{"compound": "ordered In₀.₅Al₀.₂₅Ga₀.₂₅P₀.₇₅As₀.₂₅", "space_group": "Amm2", "system": "V(P)⁰ center (next to 1 Al, 1 Ga and 2 In), 32-atom cell", "method": "PBEsol", "remark": "doubtful", "total spin moment ms of the cell [μB]": 0.329, "highest spin moment of any atom [μB]": 0.043}
{"compound": "CuAu-ordered Ga₀.₅Al₀.₅As", "system": "V(As)⁰ center, 32-atom cell", "method": "PBE", "remark": "doubtful", "total spin moment ms of the cell [μB]": 0.319, "highest spin moment of any atom [μB]": 0.030}
{"compound": "K4HgP2", "space_group": "R-3m", "system": "neutral Hg vacancy, 28-atom cell", "method": "PBE+D3(BJ)", "total spin moment ms of the cell [μB]": 2, "highest spin moment of any atom [μB]": 0.690}
{"compound": "ordered Ba₀.₂₅Sr₀.₇₅F₂", "space_group": "Pm3̄m", "system": "Hᵢ⁰ center, 24-atom cell", "method": "PBE", "total spin moment ms of the cell [μB]": 1, "highest spin moment of any atom [μB]": 0.256}
{"compound": "BiSbSTe₂", "system": "Sb(Te)⁰ center (next to 2 Bi and 1 Sb) in a sheet, 20-atom cell", "method": "optB86b-vdW", "remark": "doubtful: the moment doesn't fit the electron count, so bands are partly filled on this k-mesh", "total spin moment ms of the cell [μB]": 0.601, "highest spin moment of any atom [μB]": 0.046}
{"compound": "AlScSe₃", "space_group": "P3m1", "system": "Sn(Al) center, 1 in 7", "method": "rev-vdW-DF2", "total spin moment ms of the cell [μB]": 0.980, "highest spin moment of any atom [μB]": 0.152}
{"compound": "TiSi2C3", "space_group": "P63mc", "system": "N substituting for C (next to 1 Si and 3 Ti), 16.7% N", "method": "TPSS", "remark": "doubtful", "total spin moment ms of the cell [μB]": 0.500, "highest spin moment of any atom [μB]": 0.211}
{"compound": "Al₂O₃", "space_group": "R3̄", "system": "V(Al)⁰ center (site 1 of 3), 70-atom cell", "method": "PBEsol", "total spin moment ms of the cell [μB]": 3, "highest spin moment of any atom [μB]": 0.277}
{"compound": "ordered Hf₀.₅Zr₀.₅O₂", "space_group": "P4̄m2", "system": "V(Zr)⁰ center, under +2.4% of biaxial strain in the (001) plane, 24-atom cell", "method": "LDA", "total spin moment ms of the cell [μB]": 4, "highest spin moment of any atom [μB]": 0.379}
{"compound": "Ca3In2As4", "space_group": "Pnnm", "system": "neutral In-on-As antisite (6-fold site), 36-atom cell", "method": "optB88-vdW", "remark": "doubtful", "total spin moment ms of the cell [μB]": 0.220, "highest spin moment of any atom [μB]": 0.090}
{"compound": "willemite-II Si₃N₄", "space_group": "I4̄3d", "system": "Ga(Si) center, 1 in 12", "method": "PBE", "remark": "doubtful", "total spin moment ms of the cell [μB]": 1}
{"compound": "LiGdSe2", "space_group": "R-3m", "system": "Zr substituting for Gd, 1 in 7", "method": "PBEsol", "remark": "doubtful", "total spin moment ms of the cell [μB]": 41.8, "highest spin moment of any atom [μB]": 6.755}